Simulation summary

Formula, Space group, Case, Functional, Remark, Result
underdense amorphous InGaZnO4 of density 4.75 g/cm³, -, "Zn atom (bonded to 4 O; to 5 O without the defect; 2.53 Å from the defect) at an O vacancy (charge +2; the missing O was bonded to 1 In, 1 Ga and 1 Zn; nearest metals Ga at 2.1 Å, In at 2.5 Å, Zn at 2.5 Å, In at 3.3 Å and Ga at 3.4 Å)", HSE06 on r²SCAN geometries, such values missed their lab check; a learned potential made the glass, electric quadrupole interaction constant C_Q(⁶⁷Zn) -16.9 MHz
the gas-phase silylation Pt(CH2CHCH2)2 + SiH4 → Pt(CH2CHCH2)(SiH3) + CH3CHCH2, -, -, ωB97M-V//ωB97X-D3(BJ), -, Eckart tunneling correction factor for the highest transition state at 100 °C 1; Eckart tunneling correction factor for the highest transition state at 200 °C 1; Eckart tunneling correction factor for the highest transition state at 300 °C 1; Eckart tunneling correction factor for the highest transition state at 400 °C 1
RhH on the Al/Rh-terminated (110) surface of RhAl, -, -, RPBE//rev-vdW-DF2, the same calculation in rev-vdW-DF2 missed its lab check, reaction energy for formation from Rh(s) and H2(g) 0.40 eV
Nb(110) with 0.8×10¹⁴ Cl/cm² on its terrace, -, "etch step *NbCl2 + *Cl → NbCl3(g) (the Nb is an adatom, and takes Cl from the terrace), 1.23 nm^2 surface supercell", RPBE//r²SCAN+rVV10, not checked against measurements; the open-shell product is less sure, reaction energy including product desorption 3.84 eV; energy to desorb the gaseous product 3.38 eV; desorption energy of the gaseous product from its lowest adsorbed form found 3.37 eV
gas-phase reaction Si(CH3)3(OC(CF3)(CHC(CF3)(O))) → Si(CH3)3(OH) + CF3CCC(CF3)O, -, -, transition-state theory on ωB97M-V//PBE0-D3(BJ) with Lindemann falloff, this method missed its lab check on main-group rates, "log10 k(T, p) in s⁻¹ for T = 300 °C, p = 100 Pa, bath gas N2 -14.7"
PdGa, P213, r2SCAN structure, DFT-PBEsol, -, G/A (ballistic) across (001) 0.462 ×10¹⁵ S/m²; G/A (ballistic) across (110) 0.441 ×10¹⁵ S/m²; G/A (ballistic) across (111) 0.462 ×10¹⁵ S/m²
Sn substituting for Al at the Σ5 (310)[001] symmetric tilt grain boundary in CsCl-type RuAl, -, one solute atom per 0.84 nm², DFT-PBEsol, not checked against measurements, "Rice-Wang change in work of separation per solute atom, solute left in its as-cleaved position (negative if embrittling) -0.84 eV"
amorphous Si3N4 with 4.3 NH2 and 4.3 NH per nm², -, "bis(ethylcyclopentadienyl)ruthenium adsorbed on a full inhibitor layer of methanesulfonic acid (bound by MeSO3H + NH2* → CH3SO3* + NH3; 3.4 per nm²), 1.16 nm² cell", r²SCAN+rVV10, one patch of a glass that a learned potential made; the slab has a lower form, "smallest separation between an C atom of the molecule and an H atom of an inhibitor 2.50 Å; z(Ru, precursor) − z(top heavy atom, undisturbed layer) 2.4 Å; net Bader charge of the adsorbed molecule 0.02 e"
the gas-phase dissociation GaMe2(NHMe) → GaMe2 + NHMe, -, -, PBE0-D3(BJ)//ωB97X-D3(BJ), not checked against measurements, BDE at 0 K 3.52 eV
hydrogen-passivated Si(100)-2×1 surface with a single H on every dimer atom, -, "Xe atom (no bond to the surface) of reacted XeF2 (split into Xe (with no bond to the surface) and 2 × F (on Si)), coverage = 0.85/nm2", r²SCAN on r²SCAN+rVV10 geometries, other products may be lower, "Bader effective charge of xenon in the ground state 0.01 e; net Bader charge of the core-ionized xenon atom, core-hole charge included 0.97 e; Bader electron gain ΔN of the adsorbate in response to core ionization (overestimates the transferred charge) 0.06"
Al3 Ti1, I4/mmm, "Ni-on-Al substitution, D0_22-ordered, aluminum site at Wyckoff 2b", RPBE + defect scattering theory, not checked against measurements; it's magnetic in only some functionals, isotropic average of the dilute-limit defect resistivity per at.% 25.1 μΩ cm per at.%
the reaction cyclo[CH(O)CH2CH2CHCHCH2CH2CH]* → cod* + O* on Ir(111), -, "cod: 1,5-cyclooctadiene", RPBE//rev-vdW-DF2, -, "E_TS − E_IS, with the adsorbed reactant as initial state 0.94 eV"
reaction Ru(acac)3* → Ru(CH3C(O)CHC(CH2)O)(acac)2* + H* on Ru(0001) precovered with 5.0 O per nm², -, "1.59 nm² cell, acac: acetylacetonate", harmonic transition-state theory on rev-vdW-DF2, "this method missed its lab check on clean surfaces' barriers; may be too fast, as any rise to the separated fragments isn't counted", base-10 logarithm of the forward reaction rate constant in s⁻¹ at 200 °C 12.1; base-10 logarithm of the forward reaction rate constant in s⁻¹ at 300 °C 12.2; base-10 logarithm of the forward reaction rate constant in s⁻¹ at 400 °C 12.2
"monoclinic HfO2(001), hydroxylated, with 7.6 bridging OH groups per square nanometre", -, "etch step *Hf + *OH + HF(g) + H2O(g) → *Hf-F + H2O(g) + H2O(g) (HF turning OH into H2O, with H2O as the proton's relay), 1.06 nm^2 surface supercell", r²SCAN+rVV10, not checked against measurements; a lower path may exist; the barrier may be largely the molecule's release from another site, "activation barrier relative to the adsorbed state 0.15 eV; E_TS relative to the separated reactants -1.58 eV; activation energy of the reverse reaction, measured from the adsorbed products 0.20 eV"
2H-WS2 (P63/mmc) with P on 2.08% of the S sites (7.7×10²⁰ cm⁻³), -, "bulk layered crystal, periodic array of neutral dopants, at the undoped r2SCAN+rVV10 lattice, no spin-orbit coupling", r²SCAN on r²SCAN+rVV10 geometries, the same calculation in HSE06 missed its lab check, calculated shift in bandgap energy from the undoped to the doped crystal (host-like band edges) -0.073 eV
Mo(CH3C(CH2)(CH3)N)((CH3)3CN)* → Mo((CH3)3CN)* + CH3C(CH2)(CH3)N* on the Mo(321) surface, -, -, optB88-vdW//rev-vdW-DF2, the same calculation in rev-vdW-DF2 missed its lab check, "E_TS − E_IS, with the adsorbed reactant as initial state 1.48 eV"
C substituting for Si at the coincidence interface of C54 TiSi2(001) with Si-terminated 3C-SiC(111), -, "solute coverage of one atom per 0.59 nm², surface unit cells matched 3:7, relative rotation 10.7°, 1.6% and 1% strain on SiC, a < b < c setting", DFT-PBEsol, "the same calculation in r2SCAN missed its lab check; an idealized interface, with no sites tried inside the SiC", "ΔW_sep per solute atom (Rice-Wang), solute on the TiSi2 fracture surface, negative for embrittlement -0.54 eV"
Si(CH3)2(NH2)(NHSiH3)(aq) + H3PO4(aq) → Si(CH3)2(NH2)(OP(O)(OH)2)(aq) + SiH3(NH2)(aq), -, "1 molar in pure water, molecules treated as undissociated, explicit solvent omitted", PBE0-D3(BJ)/SMD//B3LYP-D4, checked against only a few measurements, G(products) − G(reactants) at 25 °C -76.5 kJ mol⁻¹
"H atom transfer from adsorbed C2H5 to the Si-terminated (112) surface of tetragonal WSi2, leaving CH3CH*", -, -, RPBE//rev-vdW-DF2, "the barrier may be too low, as DFT didn't follow the whole path", "E_TS − E_IS, with the adsorbed reactant as initial state 1.80 eV"
the reaction SiHOH* → OH* + SiH* on Ru/Si-terminated CsCl-type RuSi(110), -, -, rev-vdW-DF2, this method missed its lab check, "E_TS − E_IS, with the adsorbed reactant as initial state 1.14 eV"
aqueous [CoCl(OH)(H2O)3], -, "trigonal bipyramidal, quartet", ωB97M-V/SMD//B3LYP-D4 with 12 explicit outer waters, -, total IAO charge of the explicit outer hydration shell 0.01 e
surface step RhF6* + Zn* → RhF5* + ZnF* on the (111) face of rhodium, -, -, r²SCAN+rVV10//rev-vdW-DF2, "the same calculation in rev-vdW-DF2 missed its lab check; the energy of spin polarization is rev-vdW-DF2's; the path may rise further; a lower minimum lies just before the saddle; only an estimate, as no saddle converged; the slab's lower magnetic state isn't used; the top lies below the separated reactants or products", reaction barrier referenced to the separately adsorbed reactants -0.11 eV
a-InGaZnO (In:Ga:Zn = 2:3:1), -, "O atom (bonded to 1 In and 3 Ga; 3.35 Å from the defect) at interstitial H (charge +1; as a hydroxyl; nearest metals Ga at 2.4 Å, In at 2.4 Å, Zn at 2.5 Å, Ga at 2.6 Å and Ga at 2.9 Å)", HSE06 on r²SCAN geometries, such values missed their lab check; a learned potential made the glass, oxygen-17 quadrupolar coupling C_Q 3.55 MHz
"tetragonal (P42/nmc) Hf0.5Zr0.5O2 with La on 6.25% of the cation sites, Al on 6.25% of the cation sites and compensating vacancies on 3.12% of the O sites", -, "stress-free, one quasi-random Hf14Zr14La2Al2O62 cell", r²SCAN+rVV10, "not checked against measurements; the tetragonal cell is distorted, and is tetragonal only on average", calculated electronic band gap (counting any defect levels) 4.4 eV